| Formula | Space group | System | Functional | Remark | Surface formation energy [J/m^2] |
|---|---|---|---|---|---|
| rhombohedral LuLaO$_2$ | R$\bar{3}$m, no. 166 | (11$\bar{2}$0) facet, 5.1 Å film | SG4 | doubtful: it includes the strain energy of another functional's geometry | 1.58 |
| tetragonal YGeS | I4/mmm, no. 139 | (100) facet, 3.7 Å film | rev-vdW-DF2 | doubtful: it includes the strain energy of another functional's geometry | 1.00 |
| tetragonal VPd$_7$ | I4/mmm, no. 139 | (100) facet, 5.8 Å film | PBEsol | - | 2.06 |
| monoclinic ScNb$_2$O$_6$ | P2$_1$/c, no. 14 | (010) facet, 4.8 Å film | HSE06 | doubtful: it includes the strain energy of another functional's geometry | 0.92 |
| CuAu-type NbIr | - | (101) facet, 11.4 Å film | HSE06 | doubtful: it includes the strain energy of another functional's geometry | 2.29 |
| cubic CaTiF$_6$ | Fm$\bar{3}$m, no. 225 | (001) facet, 16.5 Å film | PBEsol | - | 0.27 |
| monoclinic Ta$_2$W$_4$Mo | Cm, no. 8 | (010) facet, 11.2 Å film | r²SCAN | - | 3.28 |
| rhombohedral BeCd$_3$S$_2$Te$_2$ | R3m, no. 160 | (11$\bar{2}$0) facet, 10.5 Å film | r²SCAN | - | 0.27 |
| PbSnSSe | R-3m | (10-10) surface, 6.0 Å film | MACE-MPA-0 (machine-learned potential) | - | 0.27 |
| trigonal SrCaSi$_4$ | P$\bar{3}$m1, no. 164 | (11$\bar{2}$0) facet, 7.8 Å film | LDA | doubtful: it includes the strain energy of another functional's geometry | 1.00 |
| RbLi2BiCl6 | R-3 | (11-20) surface, 9.9 Å film | r2SCAN+SOC | doubtful: it includes the strain energy of another functional's geometry | 0.19 |
| orthorhombic VW$_2$Si$_6$ | C222, no. 21 | (001) facet, 19.3 Å film | HSE06 | doubtful: it includes the strain energy of another functional's geometry | 2.36 |
| tetragonal Sr$_2$Pd$_4$As$_3$ | I$\bar{4}$m2, no. 119 | (100) facet, 8.5 Å film | PBEsol | - | 1.12 |
| Mg2ScZn | I4/mmm | (100) surface, 6.8 Å film | r²SCAN | - | 1.15 |
| tetragonal CaMgLa$_2$ | P4mm, no. 99 | (110) facet, 10.4 Å film | MACE-MPA-0 (machine-learned potential) | - | 0.60 |
| hexagonal Sc$_2$S | P6$_3$/mmc, no. 194 | (10$\bar{1}$0) facet, 5.9 Å film | r²SCAN | - | 1.14 |
| Ag3ZnIn3 | P63/mmc | (0001) surface, 4.5 Å film | PBEsol | - | 0.82 |
| monoclinic MgCuInTe$_3$ | Cm, no. 8 | (010) facet, 6.6 Å film | LDA | doubtful: it includes the strain energy of another functional's geometry | 0.45 |
| monoclinic Ba$_2$Cu$_2$BiS$_5$ | C2/m, no. 12 | (010) facet, 8.1 Å film | optB88-vdW | doubtful: it includes the strain energy of another functional's geometry | 0.64 |
| YScO3 | Pnma | (001) surface, 8.1 Å film | PBEsol | - | 1.44 |
| In6P2As3Sb | P2/m | (110) surface, 6.9 Å film | PBEsol | - | 0.50 |
| rhombohedral Ni$_3$Se$_2$ | R32, no. 155 | (0001) facet, 19.0 Å film | rVV10 | doubtful: it includes the strain energy of another functional's geometry | 1.24 |
| RbKZn2P2 | P-3m1 | (11-20) surface, 6.1 Å film | r2SCAN+rVV10 | - | 0.68 |
| monoclinic SrBiO$_2$Br | P2$_1$/m, no. 11 | (110) facet, 10.8 Å film | PBEsol | - | 0.42 |